Q: What does r2SCAN+rVV10 give for MgIn2Se2I2 (space group R-3m, rhombohedral) (temperature: 300)?
A: The highest directional κ_L at room temperature (r2SCAN+vdW) is 6.5 W m⁻¹ K⁻¹, the direction-averaged phonon thermal conductivity of the isotopically pure crystal at room temperature from the Boltzmann transport equation with r2SCAN is 4.56 W m⁻¹ K⁻¹, the 4-phonon to total scattering rate ratio for heat-carrying modes (phonon BTE, r2SCAN, 300 K) is 13.0 %, the r2SCAN BTE mean free path Λ_50 at 50% thermal conductivity accumulation at room temperature is 31.3 nm, the lattice contribution to the thermal conductivity along a at room temperature (Boltzmann transport, r2SCAN functional) is 6.48 W m⁻¹ K⁻¹ and the κ_L along b at room temperature (r2SCAN, phonon BTE) is 6.48 W m⁻¹ K⁻¹.

Task: estimate the r2SCAN+D4 result for AlVTe2O8 (space group P21/c, monoclinic).
Answer: highest directional κ_L at room temperature (r2SCAN+vdW) 3.8 W m⁻¹ K⁻¹

Task: estimate the r2SCAN+rVV10 result for Ga2HfS4 (space group P3m1, trigonal) (temperature: 300).
Answer: highest directional κ_L at room temperature (r2SCAN+vdW) 26.5 W m⁻¹ K⁻¹, direction-averaged phonon thermal conductivity of the isotopically pure crystal at room temperature from the Boltzmann transport equation with r2SCAN 18.91 W m⁻¹ K⁻¹, 4-phonon to total scattering rate ratio for heat-carrying modes (phonon BTE, r2SCAN, 300 K) 11.0 %, r2SCAN BTE mean free path Λ_50 at 50% thermal conductivity accumulation at room temperature 93.0 nm, lattice contribution to the thermal conductivity along a at room temperature (Boltzmann transport, r2SCAN functional) 26.50 W m⁻¹ K⁻¹ and κ_L along b at room temperature (r2SCAN, phonon BTE) 26.50 W m⁻¹ K⁻¹

Q: What does r2SCAN+D4 give for WSeS (space group P-3m1)?
A: The highest directional κ_L at room temperature (r2SCAN+vdW) is 81.6 W m⁻¹ K⁻¹.

Task: estimate the r2SCAN+rVV10 result for WSi4As2P4 (space group P-6m2).
Answer: highest directional κ_L at room temperature (r2SCAN+vdW) 90.8 W m⁻¹ K⁻¹

Q: What does r2SCAN+rVV10 give for monoclinic As2Se3 (space group P21/c)?
A: The highest directional κ_L at room temperature (r2SCAN+vdW) is 3.3 W m⁻¹ K⁻¹.

Task: estimate the r2SCAN+rVV10 result for Si2AsP (space group R3m, rhombohedral) (temperature: 300).
Answer: highest directional κ_L at room temperature (r2SCAN+vdW) 93.2 W m⁻¹ K⁻¹, direction-averaged phonon thermal conductivity of the isotopically pure crystal at room temperature from the Boltzmann transport equation with r2SCAN 64.35 W m⁻¹ K⁻¹, 4-phonon to total scattering rate ratio for heat-carrying modes (phonon BTE, r2SCAN, 300 K) 8.5 %, r2SCAN BTE mean free path Λ_50 at 50% thermal conductivity accumulation at room temperature 242.5 nm, lattice contribution to the thermal conductivity along a at room temperature (Boltzmann transport, r2SCAN functional) 93.21 W m⁻¹ K⁻¹ and κ_L along b at room temperature (r2SCAN, phonon BTE) 93.21 W m⁻¹ K⁻¹